Simulation summary

the reaction Ni(dmap)2* → Ni(dmap)* + dmap* on Al/Ni-terminated NiAl(110) precovered with 7.3 CH3 per nm² (1.64 nm² cell, dmap: 1-dimethylamino-2-propoxide) was studied in rev-vdW-DF2 (remark: this method missed its lab check on clean surfaces' barriers; the clean surface was searched harder than the layer; only an estimate, as no saddle converged; it binds differently on the clean surface; DFT didn't follow the whole path; the clean surface's value is doubtful), where its transition-state destabilisation relative to the clean surface, both energies referenced to the gas (positive = less stable) equals 2.51 eV.
Within PBEsol on HSE06 geometries, F_{O}-La_{Hf} in ZrHfO4 (space group Pc) (polar orthorhombic phase, Hf and Zr in alternate (001) planes, charge +1, spin 1/2, on the O site with 1 Hf and 2 Zr at a mean 2.11 Å, about C1 symmetry, nucleus: La with 7 O at 2.29 to 2.98 Å and 1 F at 2.45 Å, part of the defect, 2.32 Å from the atom with the most spin) (remark: a lower, rearranged state exists) is found to have a spin-up minus spin-down electron count in the atom's Voronoi cell of 0.036 electrons.
Within r²SCAN, W_{Al} in w-AlN (charge state +2, 1 unpaired electron) is found to have a W–N distance to the 2 nearest N neighbors of 1.91 Å, an interatomic distance r(W–N) to the 3rd closest N atom of 1.95 Å and a 4th shortest W–N interatomic distance of 1.97 Å.
the reaction CH3OH* → CH3* + OH* on Rh(211) precovered with 1.7 (Cp) per nm² (1.78 nm² cell) was studied in optB88-vdW//rev-vdW-DF2 (remark: the same calculation in rev-vdW-DF2 missed its lab check on clean surfaces' barriers; the layer rearranges into a higher form than its reference, and a lower one may exist; the search may have missed a lower arrangement of the layer), where its transition-state energy relative to the adsorbed reactant equals 1.65 eV, its reverse activation energy relative to the separately adsorbed products equals 2.52 eV and its TS energy vs. gas-phase reactant equals 0.89 eV.
hexagonal WC (space group P-6m2) (WC structure, uniaxial tensile stress along [0001] superimposed on a constant 2 GPa hydrostatic tension, stress and strain measured from the hydrostatically prestressed state) was studied in RPBE (remark: past the first instability in r2SCAN), where its tensile stress (true) at 27.5% extension equals 99.0 GPa, its tensile stress (true) at 30% extension equals 98.6 GPa, its tensile stress (true) at 32.5% extension equals 97.1 GPa and its tensile stress (true) at 35% extension equals 94.4 GPa.
Within r²SCAN, N on O's site in anatase TiO2 (space group I41/amd) (net spin 2 μB at charge +3 and 1 μB at charge +2, in a metastable form at charge +2) (remark: one charge is never the lowest (negative U); the host also self-traps holes; such energies were too low in their lab check) is found to have a vertical photoluminescence energy for hole capture at charge +2 of 0.21 eV.
The etch step (*O)3Si(NH2) + HCl(g) → (*O)2SiCl(NH2) + *OH (HCl breaking the Si-O back bond) on α-cristobalite SiO2(101) with 4.9 NH2 per nm² (in-plane cell area of 1.63 nm²) was studied in transition-state theory on HSE06-D3(BJ)//r2SCAN+rVV10 with a CCSD(T) cluster correction (remark: r2SCAN+rVV10 missed its lab check on barriers; a higher saddle may lie on the way; a proton is already shared or passed in the adsorbed state; the surface is metastable, as it has a lower form), where its log base 10 of the per-second reaction rate constant of the adsorbed species at 25 °C equals -19.2, its log base 10 of the per-second reaction rate constant of the adsorbed species at 250 °C equals -5.5 and its log base 10 of the per-second reaction rate constant of the adsorbed species at 600 °C equals 1.8.
the reaction of MoOCl4 with PH3 to form MoO(PH2)Cl3 and HCl in the gas phase was studied in transition-state theory with Eckart tunneling on PBE0-D3(BJ)//ωB97X-D3(BJ) (remark: the same calculation in ωB97M-V missed its lab check on rates), where its decadic logarithm of the reaction rate constant in cm³ per molecule per second at 100 °C in the high-pressure limit equals -19.9, its decadic logarithm of the reaction rate constant in cm³ per molecule per second at 200 °C in the high-pressure limit equals -18.6, its decadic logarithm of the reaction rate constant in cm³ per molecule per second at 300 °C in the high-pressure limit equals -17.7 and its decadic logarithm of the reaction rate constant in cm³ per molecule per second at 400 °C in the high-pressure limit equals -17.0.